Computed values

BaGeO3 (R-3) by r²SCAN => V/N 14.1 A^3/atom
PtSi2 (Fm-3m) by vdW-DF2 => enthalpy of formation -0.13 eV/atom
Pt$_3$Cd$_2$Cu (P$\bar{3}$m1, trigonal), fixed Pt$_3$Ag$_2$Cu cell by HSE => calculated E$_g$ 0.00 eV
2H-niobium disulfide, biaxially strained by +2.4% in the (0001) plane by GFN1-xTB (tight binding) (remark: doubtful: it relaxed to a cell whose proportions differ from the given one's by over 8%) => density of states within about 0.2 eV of the Fermi energy 1.537 states/eV per atom, energy relative to the unstrained structure 9.043 meV per atom, average in-plane stress (tensile positive) 3.206 GPa